Formula, System, Method, Nuclear quadrupole coupling constant (NQCC) of gallium-69 [MHz], Quadrupolar asymmetry parameter ηQ, Voronoi spin population of the atom [electrons], Site-projected net spin of p character (PAW sphere) [electrons], Integrated d spin density inside the atomic PAW sphere [electrons]
α-gallium nitride, "defect pair of a Cd-for-Ga substitution and a P-for-N substitution, charge 0, spin 1/2, about Cs symmetry, nucleus: Ga with 4 N at 1.92 to 1.96 Å, 5.04 Å from the atom with the most spin, mean of 2 alike", HSE06, 8.98, 0.43, 0.004, 0.001, 0.004